{"formula": "2H-tungsten disulfide", "case": "hydrogen interstitial next to molybdenum replacing tungsten, 2H polytype, at the measured lattice, charge +1, atom: W with 1 H at 1.85 Å and 6 S at 2.39 to 2.44 Å, 1.9 Å from the defect", "xc": "r²SCAN ΔSCF", "remark": "such values missed their lab check, which had only other elements", "core-level W 4f binding-energy shift (relative to the perfect crystal) [eV]": 0.85, "initial-state part of the W 4f shift (relative to the perfect crystal) [eV]": 0.83, "final-state (screening) part of the W 4f shift (relative to the perfect crystal) [eV]": 0.02}
{"formula": "amorphous HfO2 on monolayer WSe2", "case": "W atom (bonded to 1 H at 2.03 Å and 5 Se at 2.49 to 2.53 Å; bonded to the added H; 3.1 Å into the monolayer WSe2 from the other interface) at a Se vacancy with added 2 H (charge +2; 1.3 Å into the monolayer WSe2 from the interface) in a stack", "xc": "HSE06 ΔSCF on HSE06+D3(BJ) geometries", "remark": "atoms' shifts narrowly missed their lab check; one small model of the interface", "core-level W 4f binding-energy shift (relative to the same atom without the defect) [eV]": 0.68}
{"formula": "orthorhombic Hf0.5Zr0.5O2 between W(001) electrodes with 6.0 more O per nm²", "case": "W atom (bonded to 1 N at 1.93 Å, 1 O at 2.03 Å and 6 W at 2.57 to 3.47 Å; bonded to the added N; in the electrode's outer plane that the polarization points towards) at N on O's site (in the electrode's outer plane that the polarization points towards) in a stack", "xc": "r²SCAN ΔSCF", "remark": "atoms' shifts narrowly missed their lab check; one small model of the interface; the stack has a lower, rebuilt form; includes a wider rearrangement of the stack; atoms move off their sites", "core-level W 4f binding-energy shift (relative to the same atom without the defect) [eV]": -0.20}